DFT results

| Compound | Symmetry | Case | Method | Remark | Result |
|---|---|---|---|---|---|
| β-phase Si3N4(0001) at coverages of 6.0 OH nm⁻² and 6.0 NH nm⁻² | - | reaction O-H* + InMe3 → O-InMe2* + CH4 (first ligand exchange), in-plane supercell area of 1.50 nm² | transition-state theory on HSE06-D3(BJ)//r2SCAN+rVV10 with a ωB97M-V cluster correction | r2SCAN+rVV10 missed its lab check on barriers | log10 of the rate of crossing the barrier in s⁻¹ (from the gas at 1 Torr, per free site, 100 °C) 2.9; log10 of the rate of crossing the barrier in s⁻¹ (from the gas at 1 Torr, per free site, 200 °C) 2.5; log10 of the rate of crossing the barrier in s⁻¹ (from the gas at 1 Torr, per free site, 300 °C) 2.3; log10 of the rate of crossing the barrier in s⁻¹ (from the gas at 1 Torr, per free site, 400 °C) 2.2; log10 of the rate constant of crossing the barrier in s⁻¹ (from the adsorbed state, 100 °C) 4.3; log10 of the rate constant of crossing the barrier in s⁻¹ (from the adsorbed state, 200 °C) 6.3 |
| near-interface interstitial H atom in the pseudomorphic Al0.25Ga0.75As-on-GaAs(001) stack | - | 7.0 Å into the GaAs from interface 2, bonded to 1 As + 1 Ga at charge +1, bonded to 1 Ga at charge -1, Fermi level at the VBM of GaAs, against H2 molecules | DFT (r2SCAN) | one site in one model; not checked against measurements | formation energy (charge +1) 0.99 eV; formation energy (charge 0) 1.94 eV |
| monoclinic HfO2 | - | Ca atom occupying a Hf lattice site adjacent to a N atom occupying an O lattice site, charge state +1, S = 1, O site with 3 Hf neighbors at 2.08 Å on average, approximate C1 symmetry | hybrid DFT (HSE06) | such values missed their lab check; not corrected for spin contamination | zero-field splitting D (spin-spin part only) 37522 MHz; size of the zero-field splitting E (spin-spin part only) 174 MHz |
| amorphous phase of In-Ga-Zn-O with 1:3:2 cation stoichiometry | - | O atom (bonded to 1 In, 1 Ga and 2 Zn at 1.89 to 2.26 Å), defect-free, melt-quenched sample 8 | DFT (r2SCAN) | such values missed their lab check; a learned potential made the glass | quadrupole coupling C_Q of ¹⁷O 3.31 MHz; field-gradient asymmetry η 0.75 |
| Mo | Im-3m, #229 | H-O interstitial pair, supercell of 108 sites, pair distance 3.17 Å, 1 shared host neighbour, H with 4 and O with 5 neighbouring Mo | DFT (r2SCAN) | - | change in the relaxation volume on pairing 0.1 Å³; largest displacement of a host atom 0.35 Å; Bader charge of H -0.52 e; shortest H-Mo distance 1.83 Å; Bader charge of O -1.26 e; shortest O-Mo distance 1.95 Å |
| substitutional gallium on an iridium site in a-Ir45Ta55 | - | averaged over the different sites | DFT (r2SCAN) | this method missed its lab check; a learned potential made the glass; only 2 sites gave a value; sites were chosen for an easy hop of the host's atom | activation energy of the vacancy hop relative to Ir's own (barrier difference less binding) -0.15 eV |
| Si2N2O | Cmc21 | N on O's site next to interstitial H, in its lowest form at each charge | DFT (r2SCAN) | the pair may not be bound; not checked against measurements | relaxation volume (charge -2, Fermi level at the valence band top) 12.7 Å³; relaxation volume (charge -2, Fermi level at the conduction band bottom) -8.5 Å³; slope of the formation energy with tensile biaxial strain in the (001) plane (charge -2, Fermi level at the valence band top) -245 meV/%; slope of the formation energy with tensile strain under uniaxial stress along [100] (charge -2, Fermi level at the valence band top) -180 meV/% |
| one S atom on free-standing graphene with a trivacancy | - | - | HSE06-D3(BJ) on r2SCAN+rVV10 geometries | r2SCAN+rVV10 missed the one such barrier measured; bonds of the sheet break open; the top is a crossing of two spin states, not a saddle; partly strain, at r2SCAN+rVV10's lattice constant | energy relative to the free atom (at the transition state for passing through) -5.79 eV; energy relative to an adatom on the pristine sheet (at the transition state for passing through) -5.26 eV |